Calculated properties

According to PBEsol on HSE06 geometries, N on O's site next to Ta on Zr's site in monoclinic ZrO2 [P21/c] (charge +1, spin 1/2, on the O site with 3 Zr at a mean 2.09 Å, about C1 symmetry, nucleus: Ta with 6 O at 1.93 to 2.20 Å and 1 N at 2.03 Å, part of the defect, 2.03 Å from the atom with the most spin) (remark: transition-metal guests' couplings missed their lab check; this charge is never the stable one; the PAW potential made test molecules' isotropic parts too large; the isotropic part lacks core polarization) has an isotropic ¹⁸¹Ta hyperfine coupling a of -66.6 MHz.
At the DD-PBE0 on HSE06 geometries level, an Y–Ta defect pair (Y_Hf–Ta_Hf) in monoclinic hafnia (charge -1, spin 1/2, about C1 symmetry, nucleus: Ta with 7 O at 2.00 to 2.24 Å, part of the defect and with the most spin) (remark: transition-metal guests' couplings missed their lab check; much of the isotropic part may be the PAW potential's error; the PAW potential made test molecules' isotropic parts too large; the orbital term is left out, and may be large; the isotropic part lacks core polarization) shows an isotropic ¹⁸¹Ta hyperfine coupling a of -537 MHz.